When the reaction Ru(tmm)(CO)3 → Ru(tmm)(CO)2* + CO* (Ru(tmm)(CO)3 = tricarbonyl(trimethylenemethane)ruthenium) at a full inhibitor layer of N,N-dimethylaniline (bound by PhNMe2 → C8H10N* + ½ H2; 2.2 per nm²), less one molecule per cell, on bare TiN(100) (1.78 nm² cell) is calculated with r²SCAN+rVV10 (remark: its electronic state is in doubt), the Ru–C distance between the reacting atoms in the transition state is 2.60 Å, the Ru–Ti distance between the reacting atoms in the transition state is 3.13 Å and the C–Ti distance between the reacting atoms in the transition state is 2.24 Å.

When the reaction Ru(C6H6)(chd) → Ru(chd)* + C6H6* (Ru(C6H6)(chd) = (benzene)(1,3-cyclohexadiene)ruthenium) at a full inhibitor layer of bis(dimethylamino)dimethylsilane (bound by SiMe2(NMe2)2 → SiC6H17N2* + ½ H2; 1.9 per nm²) on clean (0001) surface of ruthenium (1.57 nm² cell) is calculated with r²SCAN+rVV10 (remark: an unconfirmed saddle; the inhibitors move aside, over an unknown barrier), the shortest reacting Ru–C bond distance in the transition-state structure, of 7 is 2.45 Å, the longest of the 7 reacting Ru–C distances at the transition state is 5.00 Å and the r‡(Ru–Ru) of the reacting pair is 2.85 Å.